First-principles data

According to r²SCAN+rVV10, an N atom (bonded to 2 C and Zr, and to Hf of the surface; N-C 1.46 to 1.47 Å, N-Zr 2.30 Å, N-surface Hf 2.30 Å) of intact adsorbed ZrCp(NMe2)3 on bare monoclinic HfO2(-111) (coverage 0.76 per nm²) has a height along the surface normal, measured from the adsorbate-free slab's topmost heavy atom of 1.4 angstrom. At the r²SCAN molecular dynamics level, one impact of a neutral 25 eV Ar atom on initially clean buckled-dimer Si(100)-p(2×2) with 13.5 F atoms added per nm² (incident along the normal, aimed at a point 0.1 Å from the highest atom, which is F, on a line that passes 0.10 Å from F 1.0 Å above the top and 1.01 Å from Si 0.2 Å below the top, slab at 0 K, depths below the host's highest atom, negative above it) (remark: one trajectory, not a mean) shows an instantaneous projectile kinetic energy (t = 97.8 fs) of 0.51 eV, an instantaneous projectile kinetic energy (t = 176.2 fs) of 0.36 eV, an instantaneous projectile kinetic energy (t = 251.2 fs) of 0.77 eV, an instantaneous projectile kinetic energy (t = 281.2 fs) of 0.87 eV and an instantaneous projectile kinetic energy (t = 341.2 fs) of 0.86 eV. At the DD-PBE0 on HSE06 geometries level, a C interstitial paired with substitutional As in cubic diamond (C) (charge +2, spin 1/2, about Cs symmetry, nucleus: C with 3 C at 1.31 to 1.43 Å, part of the defect and with the most spin) shows a ¹³C isotropic hyperfine parameter a_iso of 109 MHz, an axial component b of the carbon-13 hyperfine tensor (A∥ = a + 2b) of 67.8 MHz and a ∫(ρ↑ − ρ↓) dV over the atom's Voronoi cell of 0.571 electrons. At the DD-RSH-CAM level, a Sb atom occupying an Al lattice site in normal spinel Al₂MgO₄ (remark: the host's gap may be too wide) shows a (2+/0) level relative to the valence band maximum of 5.81 eV, a (2+/0) level's depth below the conduction band minimum of 3.43 eV, a (0/2−) level relative to the valence band maximum of 7.48 eV and a (0/2−) level's depth below the conduction band minimum of 1.76 eV. According to DFT-r2SCAN, N on Si's site near the interface of SiO2 on Si(001) (1.5 Å into the Si from interface 2, at a site bonded to 2 O + 2 Si) (remark: one site in one model; one charge is only metastable; a nearby site is lower; a lower state of another sort isn't counted; the same calculation in HSE06 missed its lab check) has an ε(-2/-3) − E_VBM, Si of 1.17 eV. At the DFT-r2SCAN level, an O interstitial paired with an interstitial H atom in cubic Y₂O₃ [Ia-3] (charge -1, C1 symmetry, local vibrational mode: the highest of 5, mainly a stretch of O-H) (remark: rough, as the stretch pulls hard on its neighbours) shows a Δω_harm (H→D at the defect) of -738.4 cm^-1, a H/D wavenumber ratio in the harmonic approximation on deuteration of the defect of 1.362 and a Δω_harm (¹⁶O → ¹⁸O at the defect O) of -11.6 cm^-1. According to r²SCAN ΔSCF on r²SCAN+rVV10 geometries, a C atom (in C2H5O; bonded to 3 H and C) of the adsorbed product of the step OH* + EtOH → OEt* + H2O on hydroxylated bixbyite In2O3(111), with 3.4 bridging OH per nm² (coverage 0.56 per nm²) (remark: not checked against measurements; the product may have lower forms) has a C 1s CLS vs. C bonded to 3 H and C in gas-phase ethanol of -1.52 eV, an initial-state part of the C 1s shift (relative to C bonded to 3 H and C in gaseous EtOH) of -0.20 eV and a final-state (screening) part of the C 1s shift (relative to C bonded to 3 H and C in gaseous EtOH) of -1.32 eV. At the CCSD(T) with measured sublimation enthalpies and rev-vdW-DF2's formation energy of the solid level, Ti(N(CH₃)₂)4(gas) + 2 SiHCl₃(gas) → TiSi₂(solid) + 4 HCN(gas) + 4 CH₄(gas) + 6 HCl(gas) shows a ΔHr at 298 K of 7.50 eV.